First-principles data

| formula | system | functional | stockholder (Hirshfeld) charge on Co [e] | Hirshfeld charge on each acetato ligand [e] | Hirshfeld ρs(Co) | Hirshfeld spin population on each acetato ligand |
|---|---|---|---|---|---|---|
| gaseous Co(OAc)3⁻ | quartet, anion of: tris(acetato)cobalt | ωB97X-D3(BJ) | 0.41 | -0.47 | 2.73 | 0.09 |